Computed values

Crystal; Symmetry; Case; Theory; Remark; Result
AgAl3Cu4; Pmma, #51; -; DFT-r2SCAN; -; electronic DOS in a window of about ±0.4 eV centered on the Fermi energy 0.226 states/eV per atom
IrNZr3; Cmcm, #63; neutral boron interstitial (B_{i}), 30-atom host supercell; DFT-HSE06; -; electronic DOS in a window of about ±0.4 eV centered on the Fermi energy 0.401 states/eV per atom
L12 Pd3V; -; cadmium dopant on a palladium site (Cd_{Pd}), site fraction 1/24; DFT-r2SCAN; "not the ground state; doubtful"; "electronic DOS in a window of about ±0.4 eV centered on the Fermi energy 0.774 states/eV per atom; degree of spin polarisation around EF 59.76 %; net spin magnetisation per cell 13.93 μ_B"
Ge2MoTi2Zr; P4mm, #99; -; DFT-r2SCAN; -; "electronic DOS in a window of about ±0.4 eV centered on the Fermi energy 0.632 states/eV per atom; Hill-averaged shear modulus GH 69.72 GPa; E_Hill 181.9 GPa; c11 213.0 GPa; c12 139.3 GPa; c13 97.88 GPa"
BaMo6Te8; R-3, #148; neutral tellurium monovacancy (V_{Te}) (4-fold site), 30-atom host supercell; HSE12s; doubtful: the average over energy may be far from the value at the Fermi level itself, and can even change the other way; electronic DOS in a window of about ±0.4 eV centered on the Fermi energy 0.282 states/eV per atom
V3Pd2; I4/mmm; Ta substituting for V (13-fold site), 1 in 15; r2SCAN-L; -; electronic DOS in a window of about ±0.4 eV centered on the Fermi energy 0.900 states/eV per atom
MoN6TaW4; P-6m2, #187; neutral carbon interstitial (C_{i}), 48-atom host supercell; rMS-RPBEl; -; electronic DOS in a window of about ±0.4 eV centered on the Fermi energy 0.384 states/eV per atom
AlCSc2Y; P4/mmm, #123; -; DFT-HSE06; doubtful: the average over energy may be far from the value at the Fermi level itself, and can even change the other way; electronic DOS in a window of about ±0.4 eV centered on the Fermi energy 0.173 states/eV per atom